Calculated properties

Formula, Symmetry, Theory, Number of electrons in occupied 5p states per Cs atom, Occupied Cs 5p band center relative to the valence band maximum [eV], Number of electrons in occupied 6d states per Pu atom, Occupied Pu 6d band center relative to the valence band maximum [eV], Number of electrons in occupied 5f states per Pu atom, Occupied Pu 5f band center relative to the valence band maximum [eV]
Cs4O10Pu3, P-1, r2SCAN+U, 5.9, -7.71, 1.6, -4.03, 4.8, -2.28